* zinc-blende SiGe (F-43m), Pt on Si's site, an ordered alloy, net spin 2 μB at charge 0 and 1 μB at charge -1: DD-r2SCAN (remark: the same atoms are lower as another defect; the spin is unsure; such values missed their lab check) vertical emission energy for radiative electron capture at charge state 0 0.32 eV, vertical photoionisation energy for electron release from charge state -1 0.59 eV, vertical luminescence energy for valence-band hole capture, initial defect charge -1 0.51 eV, vertical absorption energy for exciting a valence band electron to the defect at charge 0 0.78 eV
* CHNH2(ads) → CHNH(ads) + H(ads) on the Mo(111) surface: optB88-vdW//rev-vdW-DF2 (remark: not checked against measurements) reaction energy for separately adsorbed reactants and products -0.58 eV
* clean Ru(0001), (ethylcyclopentadienyl)(pyrrolyl)ruthenium adsorbed on a full inhibitor layer of bis(dimethylamino)dimethylsilane (bound by SiMe2(NMe2)2 → SiC6H17N2* + ½ H2; 1.9 per nm²), 10 Pa gas pressure, 1.57 nm² cell: transition-state theory on rev-vdW-DF2//r2SCAN+rVV10 (remark: not checked against measurements; it binds more strongly between the inhibitors; rates may be too high at low temperature; with estimated vibrations) log10(θ) at adsorption-desorption equilibrium for the intact molecule, 250 °C, reactions ignored -8.7
* first transition state in the aqueous cleavage of the Si-N bond of Si(OH)3-NH2 (a cluster model of silicon nitride) by acid hydrolysis with H3O⁺, no further explicit waters, etchant at 1 mol/L, associative path; at this point: Si-O forms: ωB97M-V/SMD//B3LYP-D4 Si-N WBO (bond to leaving group) 0.53, IAO-derived charge of the silicon center 1.94 e, leaving-nitrogen IAO charge -0.79 e, Wiberg bond index (WBI) for the incipient Si–O bond 0.11
* amorphous indium-zinc oxide (1:5 In:Zn), In atom (neighbours O at 2.05, 2.06, 2.10, 2.22 and 2.42 Å; nearest metal Zn at 2.92 Å; 4.22 Å from the defect) at interstitial H (charge 0; as H on metal; nearest metals Zn at 1.7 Å, Zn at 1.7 Å, Zn at 2.4 Å, Zn at 2.5 Å and Zn at 2.9 Å): HSE06 on r2SCAN geometries (remark: a learned potential made the glass; the structure isn't a minimum in HSE06; this method's Ga and In couplings were 30 to 70% too small in two measured radicals; the isotropic part lacks core polarization; this form is never the stable one in HSE06) ¹¹⁵In Fermi contact hyperfine coupling -23.8 MHz, ¹¹⁵In hyperfine interaction along the principal axis of weakest coupling -19.4 MHz, intermediate-magnitude principal value of the ¹¹⁵In hyperfine tensor -26.0 MHz, ¹¹⁵In hyperfine interaction along the principal axis of strongest coupling -26.1 MHz
* β-Si3N4, (P_{Si} + B_{Si}) complex, energetically preferred configuration in each charge state: DD-r2SCAN (remark: not checked against measurements) relaxation volume ΔV_rel of the 0 charge state -10.0 Å3, biaxial strain coefficient of the formation energy, (001) plane, tensile strain positive, charge state q = 0 261 meV/%, strain derivative of the defect formation energy for uniaxial stress along [100] (tensile strain positive), charge state 0, minimum over defect orientations 69 meV/%, rate of change of the formation energy with uniaxial-stress tensile strain along [100], q = 0, highest value over orientations 85 meV/%
* two-atom system of uncharged He and Ga in free space, lowest electronic state found, positive when Ga carries the partial positive charge: scalar-relativistic r2SCAN dipole moment at R = 1.3 Å -2.23 D, dipole moment at R = 1.4 Å -1.98 D, dipole moment at R = 1.5 Å -1.74 D, dipole moment at R = 1.6 Å -1.50 D, dipole moment at R = 1.8 Å -1.09 D, dipole moment at R = 2 Å -0.76 D
* (-111) facet of monoclinic HfO2 hydroxylated to 2.3 terminal and 2.3 bridging OH sites per nm², gain peak (mostly the bend of CH bonded to two C; the 3rd highest in wavenumber of 3 such) in the infrared difference spectrum (after less before, reacting groups only, field normal to the surface, 20 cm-1 line width) of the step OH* + aniline → NHPh* + H2O, slab model with a cell area of 1.3 nm²: r2SCAN+rVV10 (remark: not checked against measurements; the product may have lower forms) ΔIIR gained per cell (equal-height single line) 5.6 km/mol